Simulation summary

* Ni-Rh-Al compound NiRhAl2 (I-4m2, No. 119): HSE06 hybrid DFT (remark: without LO-TO splitting) highest optical phonon frequency at Γ 359 cm^-1
* sodium lithium rhodium chloride (Na2LiRhCl6) (R3, No. 146), uniaxial [0001] strain of +1.6%, laterally clamped: HSE06 hybrid DFT calculated Eg^dir 3.736 eV
* ordered Mg0.75Zn0.25O (Pm-3m, No. 221), at p = 15 GPa: HSEsol calculated Eg^dir 5.945 eV
* IGZO (R3m, No. 160): r2SCAN meta-GGA static dielectric constant κ 10.6